* monoclinic ZrO$_{2}$, nearest-neighbor Mg$_{Zr}$–Si$_{Zr}$ pair, charge -2, C1 symmetry, local vibrational mode: the highest of 3: HSE06 at r2SCAN's lattice (remark: its lab check passed, but had no case like this; the structure may be metastable in r2SCAN) vibrational frequency in the harmonic approximation 929 cm⁻¹
* low-cristobalite SiO$_{2}$(101) (single-silanol coverage: 4.9 nm⁻²), band of the antisymmetric deformation of CH3 bonded to Si (6 modes per cell) at the reacting site before the step O-SiMe3* + ZnEt2 → O-ZnEt* + SiMe3Et (earlier: SiMe3(NMe2) binds at O-H and loses NMe2 as HNMe2), cell covering 1.6 square nanometres: DFT (PBEsol) (remark: such values missed their lab check in r2SCAN+rVV10) intensity-weighted harmonic frequency ΣI_iω_i/ΣI_i 1388 cm⁻¹
* bare m-WO$_{3}$(001), band of the symmetric Hf-Cl stretch of Cl bonded to Hf (one mode per cell) at the reacting site after the step HfCl4 → HfCl3* + Cl*, cell covering 1.1 square nanometres: DFT (PBEsol) (remark: such values missed their lab check in r2SCAN+rVV10; the product may have lower forms; less sure, as it couples to atoms that were held) vibrational frequency in the harmonic approximation 389 cm⁻¹
* Mo(110)-(2×1)-O with O in threefold hollows at half-monolayer coverage, band of the symmetric Mo-O stretch of OH bonded to three Mo (one mode per cell) at the reacting site after the step H2O → OH* + H* (H2O dissociates at a bond to H), cell covering 1.1 square nanometres: rev-vdW-DF2 (remark: such values missed their lab check in r2SCAN+rVV10; the product may have lower forms) vibrational frequency in the harmonic approximation 487 cm⁻¹
* GaP, nearest-neighbor Mg$_{Ga}$–Si$_{Ga}$ pair, charge 0, Cs symmetry, local vibrational mode: the 3rd highest of 4 found about its light atoms: r2SCAN meta-GGA vibrational frequency in the harmonic approximation 446 cm⁻¹, harmonic frequency calculated in the 64-atom host supercell with one k-point 448 cm⁻¹, harmonic vibrational frequency with silicon-30 substituted for the defect's silicon-28 atom 438 cm⁻¹
* amorphous InGaZnO4 with 6.9 OH per nm², band of the bend of OH bonded to In and Zn (the lower in wavenumber of 2 such; one mode per cell) at the reacting site after the step O-H* + O-AlMe2* → (O)2AlMe* + CH4 (earlier: AlMe3 monomer binds at O-H and loses Me as CH4), 1.2 nm² cell: r2SCAN+rVV10 (remark: such values missed their lab check in r2SCAN+rVV10; one small patch, and a learned potential made the glass; noisy force constants; the product may have lower forms; less sure, as it couples to atoms that were held) vibrational frequency in the harmonic approximation 597 cm⁻¹
* pristine W(110), band of the symmetric C-H stretch of CH2 bonded to C and S (one mode per cell) at the reacting site after the step EtSH → SEt* + H* (EtSH dissociates at a bond to H), cell covering 1.1 square nanometres: r2SCAN+rVV10 (remark: such values missed their lab check in r2SCAN+rVV10; the product may have lower forms) vibrational frequency in the harmonic approximation 3041 cm⁻¹, Morse estimate of the anharmonic vibrational wave number 2911 cm⁻¹, ν̃_harm with H replaced by ²H 2209 cm⁻¹
* pristine Rh(111), band of the antisymmetric C-H stretch of CH2 bonded to C and Rh (one mode per cell) at the reacting site after the step ZnEt2 → ZnEt* + Et*, cell covering 1.0 square nanometres: rev-vdW-DF2 (remark: such values missed their lab check in r2SCAN+rVV10; the product may have lower forms) vibrational frequency in the harmonic approximation 2971 cm⁻¹
* OH-terminated α-Al$_{2}$O$_{3}$(1$\bar{1}$02) with 4.1 terminal OH nm⁻² and 4.1 bridging OH nm⁻², band of the bend of OH bonded to three Al (the 2nd highest in wavenumber of 4 such; one mode per cell) at the reacting site after the step O-H* + SiMe3(NMe2) → O-SiMe3* + HNMe2, cell covering 1.2 square nanometres: DFT (PBEsol) (remark: such values missed their lab check in r2SCAN+rVV10; the product may have lower forms) vibrational frequency in the harmonic approximation 1215 cm⁻¹
* 2H-WSe$_{2}$ (P6$_{3}$/mmc, No. 194), nearest-neighbor N$_{Se}$–N$_{Se}$ pair, 2H polytype, at the measured lattice, charge 0, Cs symmetry, local vibrational mode: the highest of 8, shared by the defect's N and N: r2SCAN meta-GGA vibrational frequency in the harmonic approximation 606 cm⁻¹, harmonic wavenumber ν̃ with both of the defect's nitrogen-14 atoms replaced by nitrogen-15 586 cm⁻¹
* monoclinic HfO2 (P21/c), Ca on Hf's site next to S on O's site, charge +4, at a 3-fold site of O, C1 symmetry, local vibrational mode: the highest of 3, mainly a stretch of O-S: PBEsol at r2SCAN's lattice (remark: its lab check passed, but had no case like this; the structure may be metastable in r2SCAN) vibrational frequency in the harmonic approximation 869 cm⁻¹
* β-Si$_{3}$N$_{4}$(0001) functionalized with NH$_{2}$ at 6.0/nm² and NH at 6.0/nm², band of the less bonded N-H stretch of hydrogen-bonded NH2 bonded to Hf and Si (one mode per cell) at the reacting site before the step N-HfCl3* + N2H4 → N-HfCl2(NHNH2)* + HCl (earlier: HfCl4 binds at N-H and loses Cl as HCl), cell covering 1.5 square nanometres: DFT (PBEsol) (remark: such values missed their lab check in r2SCAN+rVV10) vibrational frequency in the harmonic approximation 3369 cm⁻¹
* Si, nearest-neighbor S$_{Si}$–C$_{i}$ pair, charge +1, Cs symmetry, local vibrational mode: the highest of 2: RPBE at r2SCAN's lattice harmonic frequency calculated in the 64-atom host supercell with one k-point 845 cm⁻¹
* bare Ir(111), band of the skeletal bend at CH bonded to two C and Ru (the higher in wavenumber of 2 such; one mode per cell) at the reacting site after the step Ru(EtCp)2 → C14H17Ru* + H* (Ru(EtCp)2 dissociates at a C-H bond of an ethyl's CH3), 1.0 nm² cell: DFT (PBEsol) (remark: such values missed their lab check in r2SCAN+rVV10; the product may have lower forms) vibrational frequency in the harmonic approximation 887 cm⁻¹
* saturated GaN(10$\bar{1}$0) with one Ga–NH$_{2}$ bond per topmost Ga and one N–H bond per topmost N, band of the wag of NH2 bonded to Ga (mixed with the Ga-N stretch of NH2 bonded to Ga; the lower in wavenumber of 2 such; one mode per cell) at the reacting site after the step N-H* + HfCl4 → N-HfCl3* + HCl, cell covering 1.0 square nanometres: rev-vdW-DF2 (remark: the product may have lower forms; less sure, as it couples to atoms that were held) vibrational frequency in the harmonic approximation 566 cm⁻¹
* otherwise clean Si0.25Ge0.75(001)-2×1, band of the bend of SiH bonded to two Ge and Si (the higher in wavenumber of 2 such; one mode per cell) at the reacting site before the step Cl* + H* → HCl(g) (at neighbouring atoms of two dimers in one row (Si-Cl and Si-H)), cell covering 2.5 square nanometres: rev-vdW-DF2 vibrational frequency in the harmonic approximation 579 cm⁻¹
* clean InAs(110), band of the Mo-Cl stretch of Cl bonded to Mo (one mode per cell) at the reacting site after the step MoO2Cl2 → MoO2Cl* + Cl*, cell covering 1.6 square nanometres: rev-vdW-DF2 (remark: the product may have lower forms) vibrational frequency in the harmonic approximation 430 cm⁻¹
* bare Ru(0001), band of the symmetric C-H stretch of CH3 bonded to three Ru (2 modes per cell) at the reacting site before the step AlMe2* → AlMe* + Me* (earlier: AlMe3 monomer dissociates at its bond to Me), 1.0 nm² cell: r2SCAN+rVV10 (remark: such values missed their lab check in r2SCAN+rVV10; one Me had left the Al atom beforehand, which the equation doesn't show; other bonds also changed, which the equation doesn't show) intensity-weighted harmonic frequency ΣI_iω_i/ΣI_i 2763 cm⁻¹, Morse estimate of the anharmonic vibrational wave number 2616 cm⁻¹, ν̃_harm with H replaced by ²H 1982 cm⁻¹
* zinc blende BAs, nearest-neighbor C$_{As}$–V$_{B}$ pair, charge -1, C3v symmetry, local vibrational mode: the 2nd highest of 5, mostly of atoms other than the defect's C, 2-fold degenerate, in a phonon gap: HSE06 at r2SCAN's lattice (remark: its lab check passed, but had no case like this; the ground state's spin is unsure; another spin is lower in r2SCAN) harmonic frequency calculated in the 64-atom host supercell with one k-point 571 cm⁻¹
* zinc-blende ZnSe (F-43m), Li on Zn's site next to a vacancy of Se, charge -1, C3v symmetry, local vibrational mode: the only one, 2-fold degenerate: r2SCAN meta-GGA (remark: the structure may be metastable in r2SCAN) vibrational frequency in the harmonic approximation 377 cm⁻¹, harmonic frequency calculated in the 64-atom host supercell with one k-point 387 cm⁻¹, harmonic frequency with ⁶Li replacing ⁷Li at the defect's Li site 405 cm⁻¹